First-principles data

DFT-PBEsol gives SnRh₃Mg₆ in No. 123 a resistivity at 300 K of a square wire 8 nm wide of 24.6 μΩ cm. DFT-PBEsol predicts that VTi₂ScB₈ in No. 69 has a resistivity at 300 K of a square wire 8 nm wide of 33.9 μΩ cm. DFT-PBEsol predicts that Sn₇Ga₃Dy₆ in No. 174 has a resistivity at 300 K of a square wire 8 nm wide of 44.3 μΩ cm. DFT-PBEsol predicts that K8LiTe in P3m1 has a resistivity at 300 K of a square wire 8 nm wide of 23.9 μΩ cm. DFT-PBEsol predicts that ScMg9N2 in R3m has a resistivity at 300 K of a square wire 8 nm wide of 15.1 μΩ cm. DFT-PBEsol predicts that HfScB₄ in No. 12 has a resistivity at 300 K of a square wire 8 nm wide of 20.6 μΩ cm. DFT-r2SCAN gives WC-type MoP (spin-orbit: if heavy) a resistivity at 300 K of a square wire 8 nm wide of 17.2 μΩ cm. DFT-PBEsol gives Mo4Ga3Al17 in P321 a resistivity at 300 K of a square wire 8 nm wide of 36.6 μΩ cm.